rev-vdW-DF2//r²SCAN+rVV10 run on fluorinated anatase TiO₂(101) at 10.3 F/nm², ligand transfer F* + TiCl4 → Cl* + TiFCl3, which hands Cl to a top Ti atom (originally bonded to 4 O and 2 F), 1.16 nm² cell (remark: not checked against measurements) finished: adsorption energy E_ads prior to reaction, with negative values for exothermic adsorption = -0.29 eV, net reaction energy including product desorption, relative to the separated reactants = -0.02 eV, energy of reaction from the isolated reactants to the adsorbed products, without desorption = -0.29 eV, reaction energy of the product desorption step = 0.27 eV